DFT results

tetragonal SbSeO [I4/mmm, #139], on the lattice of BiSeO by MACE-MPA-0 (machine-learned potential) (remark: without LO-TO splitting) => highest-frequency Γ mode without LO–TO splitting 301 cm⁻¹
trigonal In2Sc4CN [P-3m1, #164] by mBEEF => formation energy per atom -0.97 eV atom⁻¹
tetragonal In2GaAsBi2 [I-4m2, #119] by HSE06 (remark: without LO-TO splitting) => highest-frequency Γ mode without LO–TO splitting 199 cm⁻¹
cubic Cr3V [Fm-3m, #225] by PBEsol => lowest Γ-point phonon frequency excluding acoustic modes (imaginary reported as negative) 297.2 cm⁻¹